Computed values

Task: estimate the mTASK result for strontium hexafluorotitanate (SrTiF₆) (No. 166).
Answer: hole effective mass mh* harmonically averaged over directions 2.904 m_0